* Mo3S3I in R-3, No. 148: r2SCAN EFG tensor eigenvalue Vzz for Mo 3.43 ×10²¹ V/m², EFG asymmetry (Mo) 0.29, Mo NQCC (absolute value) 1.82 MHz, highest zero-field quadrupole resonance frequency of the Mo nuclei 0.538 MHz, EFG tensor eigenvalue Vzz for S -3.16 ×10²¹ V/m², EFG asymmetry (S) 0.59
* FeCuZn in Pbcm: r2SCAN EFG tensor eigenvalue Vzz for Zn -1.72 ×10²¹ V/m², EFG asymmetry (Zn) 0.61, Zn NQCC (absolute value) 5.07 MHz, highest zero-field quadrupole resonance frequency of the Zn nuclei 1.43 MHz
* MgIr5Ga4 in P4/mmm, No. 123: r2SCAN EFG tensor eigenvalue Vzz for Mg 0.52 ×10²¹ V/m², EFG asymmetry (Mg) 0.00, Mg NQCC (absolute value) 2.48 MHz, highest zero-field quadrupole resonance frequency of the Mg nuclei 0.745 MHz
* C13H15CuN3O6S in P-1: r²SCAN+rVV10 EFG tensor eigenvalue Vzz for Cu -9.62 ×10²¹ V/m², EFG asymmetry (Cu) 0.24, Cu NQCC (absolute value) 51.2 MHz, highest zero-field quadrupole resonance frequency of the Cu nuclei 25.8 MHz, EFG tensor eigenvalue Vzz for S 1.22 ×10²¹ V/m², EFG asymmetry (S) 0.78
* AgCuSbTe3 in P2_1/m, No. 11: r²SCAN+rVV10 EFG tensor eigenvalue Vzz for Ag -4.41 ×10²¹ V/m², EFG asymmetry (Ag) 0.13, EFG tensor eigenvalue Vzz for Cu 4.59 ×10²¹ V/m², EFG asymmetry (Cu) 0.35, Cu NQCC (absolute value) 24.4 MHz, highest zero-field quadrupole resonance frequency of the Cu nuclei 12.5 MHz
* Hf4C2BiTe in P-6m2: r2SCAN EFG tensor eigenvalue Vzz for C 0.11 ×10²¹ V/m², EFG asymmetry (C) 0.00, EFG tensor eigenvalue Vzz for Bi -40.7 ×10²¹ V/m², EFG asymmetry (Bi) 0.00, Bi NQCC (absolute value) 415 MHz, highest zero-field quadrupole resonance frequency of the Bi nuclei 69.2 MHz
* Zr2Rh2In in P4/mbm, No. 127: r2SCAN EFG tensor eigenvalue Vzz for Zr 7.23 ×10²¹ V/m², EFG asymmetry (Zr) 0.41, Zr NQCC (absolute value) 30.8 MHz, highest zero-field quadrupole resonance frequency of the Zr nuclei 8.95 MHz, EFG tensor eigenvalue Vzz for Rh 8.24 ×10²¹ V/m², EFG asymmetry (Rh) 0.13
* Mg4Ni2Ga3 in C2/m: r2SCAN EFG tensor eigenvalue Vzz for Ni 0.75 ×10²¹ V/m², EFG asymmetry (Ni) 0.82, Ni NQCC (absolute value) 2.92 MHz, highest zero-field quadrupole resonance frequency of the Ni nuclei 1.62 MHz